First-principles data

* MnP-type NiSi, +1.5% equibiaxial strain in (001), other strain components zero: DFT-PBEsol calculated band gap 0.00 eV; vs experiment: unstrained NiSi (Pnma): band gap 0 eV (metallic, no gap)
* cubic Y3PbC (Pm-3m, cubic): DFT-PBE ΔH_f -0.61 eV per atom
* ScAg2In (Fm-3m): DFT (LDA) electronic DOS in a window of about ±0.2 eV centered on the Fermi energy 0.370 states/eV per atom, average electron speed at the Fermi level 6.344 10⁵ m/s
* rhombohedral ZnCl2 (R-3m, rhombohedral): PBE+D3(BJ) (remark: without LO-TO splitting) highest phonon wavenumber at q = 0 (without LO–TO splitting) 252 cm-1
* rhombohedral ordered Ge1.5Si1.5N4 (R3, rhombohedral): DFT-PBEsol volume per atom 10.4 Å3/atom
* cubic Ca2SbPO6 (Fm-3m, cubic): MACE-MPA-0 (machine-learned potential) ΔH_f -2.14 eV per atom
* tetragonal ordered AlAs0.5Sb0.5 (P-4m2, tetragonal): PET-OMat-S (machine-learned potential) volume per atom 26.8 Å3/atom
* IrRh2Sn (I4/mmm), +3.6% uniaxial strain along [001]: MS2 electronic DOS in a window of about ±0.2 eV centered on the Fermi energy 1.115 states/eV per atom, average electron speed at the Fermi level 2.404 10⁵ m/s